Formula & Symmetry & Method & Heat of formation [eV/atom] \\
\hline
Hf2O2SeS & P2_1 & GGA-PBE & -2.4 \\
Cr3Fe2MgO8 & R-3m & PBE+U & -2.2 \\
Ti2Mg3O7 & C2/m & HSEsol & -3.0 \\
GdCa2NaS4 & I4/mmm & r²SCAN & -2.3 \\
AlIrNiMn & F-43m & r²SCAN & -0.7 \\
ThSbN & I4/mmm & r²SCAN & -1.5 \\
IrNi3Cs4O8 & Amm2 & r²SCAN & -1.3 \\
Cu2Na2Si4O11 & P-1 & GGA-PBE & -2.1 \\
WPdO4 & C2/c & r²SCAN & -1.7 \\
1T-chromium ditelluride & P-3m1 & GGA-PBE & -0.2 \\
Be3BC & R-3m & r2SCAN+rVV10 & -0.1 \\
VMnF6 & P2_1/c & r²SCAN & -3.1 \\